{"formula": "amorphous HfO2 with 6.7 OH/nm²", "case": "reaction O-H* + Ru(EtCp)2 → O-Ru(EtCp)* + EtCpH (Ru(EtCp)2 = bis(ethylcyclopentadienyl)ruthenium) at a full inhibitor layer of trimethoxy(propyl)silane (bound by Si(nPr)(OMe)3 + H* → SiC5H13O2* + CH4O; 2.5 per nm²), less one molecule per cell,, 1.19 nm² cell", "xc": "optB88-vdW//r²SCAN+rVV10", "remark": "not checked against measurements; a surface atom is drawn up, over an unknown barrier; an unconfirmed saddle; one patch of a glass that a learned potential made", "transition-state energy (relative to the separated reactants) [eV]": 1.76, "activation barrier (from the adsorbed state) [eV]": 3.03, "shift of the transition-state energy by the inhibitor (inhibited less uninhibited surface, each at its best site) [eV]": 1.36}
{"formula": "clean Ru(0001)", "case": "reaction HfCp(OMe)3 → C8H13HfO3* + H* (by C-H scission; HfCp(OMe)3 = (cyclopentadienyl)trimethoxohafnium) at a full inhibitor layer of butanethiol (bound by BuSH → C4H9S* + ½ H2; 5.7 per nm²), 1.57 nm² cell", "xc": "rev-vdW-DF2//r²SCAN+rVV10", "remark": "not checked against measurements; from a constrained structure, not a true saddle; the inhibitors move aside, over an unknown barrier", "transition-state energy (relative to the separated reactants) [eV]": 3.89, "activation barrier (from the adsorbed state) [eV]": 4.34, "shift of the transition-state energy by the inhibitor (inhibited less uninhibited surface, each at its best site) [eV]": 5.72}
{"formula": "amorphous SiO2 with 4.1 OH/nm²", "case": "reaction [C4H11O2Si]* + Mo(CO)6 → [C4H11O2Si]Mo(CO)5* + CO at a full inhibitor layer of butyltrihydroxysilane (bound by Si(nBu)(OH)3 + H* → SiC4H11O2* + H2O; 2.8 per nm²), 1.45 nm² cell", "xc": "rev-vdW-DF2//r²SCAN+rVV10", "remark": "not checked against measurements; an unconfirmed saddle; one patch of a glass that a learned potential made; the slab has a lower form", "transition-state energy (relative to the separated reactants) [eV]": 0.83, "activation barrier (from the adsorbed state) [eV]": 1.41}
{"formula": "hydroxylated monoclinic ZrO2(-111) with 4.5 bridging OH nm⁻²", "case": "reaction O-[C3H9Si]* + MoCl5 → O-MoCl4* + [C3H9Si]Cl at a full inhibitor layer of (dimethylamino)trimethylsilane (bound by SiMe3(NMe2) + H* → SiC3H9* + C2H7N; 3.0 per nm²), less one molecule per cell,, 1.33 nm² cell", "xc": "rev-vdW-DF2//r²SCAN+rVV10", "remark": "not checked against measurements; an unconfirmed saddle; other bonds change too", "transition-state energy (relative to the separated reactants) [eV]": -0.53, "activation barrier (from the adsorbed state) [eV]": 1.15}
{"formula": "amorphous Si2N2O (1.7 NH2/nm², 3.4 OH/nm², 3.4 NH/nm²)", "case": "reaction O-H* + SiHCl3 → O-SiHCl2* + HCl, 1.18 nm² cell", "xc": "HSE06-D3(BJ)//r²SCAN+rVV10", "remark": "r2SCAN+rVV10 missed its lab check on barriers; its edge-sharing tetrahedra may be unusually reactive; one patch of a glass that a learned potential made; the slab has a lower form", "transition-state energy (relative to the separated reactants) [eV]": -0.33}
{"formula": "amorphous Si3N4 with 4.3×10¹⁴ cm⁻² NH2 and 4.3×10¹⁴ cm⁻² NH", "case": "reaction [C2H3O2]* + Mo(NtBu)2(NMe2)2 → NMe2* + [C2H3O2]Mo(NtBu)2(NMe2) (Mo(NtBu)2(NMe2)2 = bis(tert-butylimido)bis(dimethylamido)molybdenum) at a full inhibitor layer of acetic acid (bound by AcOH + NH2* → C2H3O2* + NH3; 4.3 per nm²), less one molecule per cell,, 1.16 nm² cell", "xc": "ωB97M-V//r²SCAN+rVV10", "remark": "not checked against measurements; an unconfirmed saddle; its edge-sharing tetrahedra may be unusually reactive; one patch of a glass that a learned potential made; the slab has a lower form", "transition-state energy (relative to the separated reactants) [eV]": 1.02, "activation barrier (from the adsorbed state) [eV]": 2.13}
{"formula": "bare TiN(100)", "case": "reaction [CH3O]* + Ru(tmm)(CO)3 → [CH3O]Ru(tmm)(CO)2* + CO (Ru(tmm)(CO)3 = tricarbonyl(trimethylenemethane)ruthenium) at a full inhibitor layer of trimethoxy(propyl)silane (bound by Si(nPr)(OMe)3 → SiC5H13O2* + CH3O*; 1.7 per nm²), 1.78 nm² cell", "xc": "rev-vdW-DF2//r²SCAN+rVV10", "remark": "not checked against measurements; from a constrained structure, not a true saddle; the constraint may raise the top", "transition-state energy (relative to the separated reactants) [eV]": 2.06}
{"formula": "amorphous Al2O3 with 7.2 OH/nm²", "case": "reaction Mo(MeCp)(CO)2(NO) → Mo(MeCp)(CO)(NO)* + CO (Mo(MeCp)(CO)2(NO) = dicarbonyl(methylcyclopentadienyl)(nitrosyl)molybdenum) at a full inhibitor layer of acetylacetone (enol) (bound by Hacac + OH* → C5H7O2* + H2O; 3.6 per nm²), less one molecule per cell,, 1.11 nm² cell", "xc": "HSE06-D3(BJ)//r²SCAN+rVV10", "remark": "not checked against measurements; one patch of a glass that a learned potential made; the slab has a lower form", "transition-state energy (relative to the separated reactants) [eV]": 1.60, "activation barrier (from the adsorbed state) [eV]": 2.27, "shift of the transition-state energy by the inhibitor (inhibited less uninhibited surface, each at its best site) [eV]": 1.47, "reaction energy (from the separated reactants to the adsorbed products) [eV]": 1.21, "reaction energy (from the separated reactants to the separated products) [eV]": 1.35}